First-principles data

[DFT (r2SCAN)] CaAu4As2 (R-3m): density = 11.54 g/cm³, mean distance to the nearest neighbour = 2.698 Å, lattice constant a = 4.526 Å, lattice constant c = 23.79 Å, mean distance from the As site to its 4 nearest neighbours = 2.623 Å
[DFT (r2SCAN)] Ni₃Ag₆Sn₂Bi (P3m1): density = 9.990 g/cm³, mean distance to the nearest neighbour = 2.668 Å, lattice constant a = 4.468 Å, lattice constant c = 12.21 Å, mean distance from the Ag site to its first shell of neighbours = 2.908 Å
[DFT (r2SCAN)] HfTiAg (P4/mmm): density = 9.878 g/cm³, mean distance to the nearest neighbour = 2.913 Å, lattice constant a = 3.100 Å, lattice constant c = 11.70 Å, shortest distance from Ag to another atom = 2.879 Å
[DFT (r2SCAN)] PdNi₂Si₆ (I4/mmm): density = 5.173 g/cm³, mean distance to the nearest neighbour = 2.359 Å, lattice constant a = 3.820 Å, lattice constant c = 17.26 Å, mean distance from the Pd site to its 8 nearest neighbours = 2.495 Å
[DFT (r2SCAN)] ScIn₂Al₂As₅ (R3m): density = 4.467 g/cm³, mean distance to the nearest neighbour = 2.537 Å, lattice constant a = 4.184 Å, lattice constant c = 103.4 Å, mean distance from the As site to its 4 nearest neighbours = 2.572 Å
[rev-vdW-DF2] Hf2WS2Se4 (Cm): density = 7.712 g/cm³, mean distance to the nearest neighbour = 2.554 Å, lattice constant a = 18.43 Å, lattice constant b = 3.529 Å, lattice constant c = 6.096 Å, β of the conventional cell = 90.59 °
[DFT (r2SCAN)] Zr₆CuSn (Pm-3): density = 7.136 g/cm³, mean distance to the nearest neighbour = 2.800 Å, lattice constant a = 5.537 Å, mean distance from the Cu site to its 12 nearest neighbours = 3.081 Å
[rVV10] ScHI₂ (R3m): density = 5.134 g/cm³, mean distance to the nearest neighbour = 2.617 Å, lattice constant a = 3.841 Å, lattice constant c = 22.77 Å, mean distance from the Sc site to its 3 nearest neighbours = 2.217 Å
[HSE06+D3] carbon dioxide (CO₂) (P4₂/mnm): density = 1.609 g/cm³, mean distance to the nearest neighbour = 1.162 Å, lattice constant c = 4.826 Å, shortest distance from C to another atom = 1.162 Å; vs expt.: CO2 (dry ice, Pa-3): density 1560 kg/m³
[hybrid DFT (HSE06)] LiB₃S₅ (P1): density = 2.001 g/cm³, mean distance to the nearest neighbour = 1.883 Å, lattice constant a = 5.364 Å, lattice constant b = 6.052 Å, lattice constant c = 6.029 Å, mean distance from the Li site to its 16 nearest neighbours = 3.436 Å
[HSE06+D3] C₃₆H₃₀Se₆ (P-1): density = 1.884 g/cm³, mean distance to the nearest neighbour = 1.222 Å, lattice constant a = 5.263 Å, lattice constant b = 8.440 Å, lattice constant c = 19.19 Å, mean distance from the Se site to its 2 nearest neighbours = 1.922 Å
[DFT (r2SCAN)] Ca₂In (I4/mmm): density = 3.238 g/cm³, mean distance to the nearest neighbour = 3.308 Å, lattice constant a = 3.857 Å, lattice constant c = 13.44 Å, shortest distance from In to another atom = 3.308 Å
[DFT (PBEsol)] SmInTe₂ (R-3m): density = 6.650 g/cm³, mean distance to the nearest neighbour = 3.173 Å, lattice constant a = 4.414 Å, lattice constant c = 23.10 Å, mean distance from the In site to its 6 nearest neighbours = 3.237 Å
[DFT (PBEsol)] Pd₇LiCu₄ (Pmm2): density = 10.38 g/cm³, mean distance to the nearest neighbour = 2.587 Å, lattice constant a = 2.706 Å, lattice constant b = 8.011 Å, lattice constant c = 7.424 Å, mean distance from the Pd site to its 12 nearest neighbours = 2.685 Å
[hybrid DFT (HSE06)] SrPb4Te2Se3 (Cm): density = 7.309 g/cm³, mean distance to the nearest neighbour = 3.094 Å, lattice constant a = 14.16 Å, lattice constant b = 6.380 Å, lattice constant c = 10.01 Å, β of the conventional cell = 135.0 °
[DFT (r2SCAN)] Nb₂Mn₃Au (P6₃/mmc): density = 10.81 g/cm³, mean distance to the nearest neighbour = 2.476 Å, lattice constant a = 4.824 Å, lattice constant c = 8.348 Å, mean distance from the Au site to its 12 nearest neighbours = 2.714 Å
[DFT (PBEsol)] NaMgSbCl₆ (P312): density = 2.748 g/cm³, mean distance to the nearest neighbour = 2.555 Å, lattice constant a = 6.593 Å, lattice constant c = 6.129 Å, mean distance from the Mg site to its 6 nearest neighbours = 2.499 Å
[DFT (PBEsol)] TiFe₄Ir (F-43m), uniaxial strain ε = +1.2% along [001]: density = 10.77 g/cm³, mean distance to the nearest neighbour = 2.446 Å, shortest distance from Ir to its first shell of neighbours = 2.722 Å, longest distance from Ir to its first shell of neighbours = 2.853 Å, mean transverse strain = -0.386 %
[DFT (PBEsol)] HfTaZr (Imma): density = 12.05 g/cm³, mean distance to the nearest neighbour = 2.894 Å, lattice constant a = 5.329 Å, lattice constant b = 5.732 Å, lattice constant c = 8.132 Å, shortest distance from Ta to another atom = 2.665 Å
[r2SCAN+D3(BJ)] CuSF (C2/m) (remark: doubtful): density = 4.424 g/cm³, lattice constant a = 4.689 Å, lattice constant b = 5.060 Å, lattice constant c = 7.303 Å, β of the conventional cell = 96.74 °
[DFT (r2SCAN)] Mo₂RuCo₅ (Amm2) (remark: doubtful: a missing or small moment may come from starting with too little spin, or none): density = 10.41 g/cm³, mean distance to the nearest neighbour = 2.496 Å, lattice constant a = 4.097 Å, lattice constant b = 5.136 Å, lattice constant c = 8.912 Å, mean distance from the Ru site to its 12 nearest neighbours = 2.558 Å
[DFT (r2SCAN)] RhSn₂ (Fddd): density = 9.362 g/cm³, mean distance to the nearest neighbour = 2.719 Å, lattice constant a = 5.340 Å, lattice constant b = 10.29 Å, lattice constant c = 17.58 Å, mean distance from the Sn site to its 4 nearest neighbours = 2.806 Å; vs expt.: RhSn2 (CoGe2 type): density 9.39 g/cm³ (low-temperature form)
[DFT (r2SCAN)] SnGeSe₂ (C2/m): density = 5.893 g/cm³, mean distance to the nearest neighbour = 2.876 Å
[DFT (r2SCAN)] AuBi (P63/mmc): density = 13.14 g/cm³, mean distance to the nearest neighbour = 2.899 Å, lattice constant a = 4.602 Å, lattice constant c = 5.593 Å, mean distance from the Bi site to its 6 nearest neighbours = 3.002 Å
[DFT (r2SCAN)] TaV₃Co₄Si₄ (Pm): density = 7.792 g/cm³, mean distance to the nearest neighbour = 2.328 Å, lattice constant a = 6.004 Å, lattice constant b = 3.547 Å, lattice constant c = 6.824 Å, β of the conventional cell = 90.34 °
[DFT (r2SCAN)] ZnMg4S2Se3 (I-4m2): density = 3.208 g/cm³, mean distance to the nearest neighbour = 2.483 Å, lattice constant a = 4.075 Å, lattice constant c = 28.90 Å, mean distance from the Mg site to its 4 nearest neighbours = 2.529 Å
[DFT (r2SCAN)] HfNbF₆ (P4/mmm), P4/mmm ordered phase, 33% dissimilar pairs: density = 4.549 g/cm³, mean distance to the nearest neighbour = 2.034 Å
[DFT (PBEsol)] WAg2Co (Cmcm): density = 12.84 g/cm³, mean distance to the nearest neighbour = 2.509 Å, lattice constant a = 5.124 Å, lattice constant b = 10.73 Å, lattice constant c = 4.312 Å, mean distance from the Ag site to its 12 nearest neighbours = 2.805 Å
[DFT (r2SCAN)] Rb₂LaReN₄ (I-4): density = 5.323 g/cm³, mean distance to the nearest neighbour = 2.199 Å, lattice constant a = 6.361 Å, mean distance from the Rb site to its 4 nearest neighbours = 3.047 Å
[DFT (r2SCAN)] ScGaN₂ (R-3m): density = 5.676 g/cm³, mean distance to the nearest neighbour = 2.171 Å, lattice constant a = 3.118 Å, lattice constant c = 14.87 Å, mean distance from the Ga site to its 6 nearest neighbours = 2.155 Å
[DFT (PBEsol)] Mn₃Sn (Fm-3m), uniaxial strain ε = -1.5% along [001] (remark: not the ground state): density = 8.595 g/cm³, mean distance to the nearest neighbour = 2.611 Å, shortest distance from Mn to its first shell of neighbours = 2.611 Å, longest distance from Mn to its first shell of neighbours = 2.611 Å, mean transverse strain = 0.804 %
[DFT (r2SCAN)] Ni6Ag2SnPb11 (Pm): density = 11.01 g/cm³, mean distance to the nearest neighbour = 2.735 Å, lattice constant a = 7.747 Å, lattice constant b = 4.432 Å, lattice constant c = 13.27 Å, β of the conventional cell = 101.0 °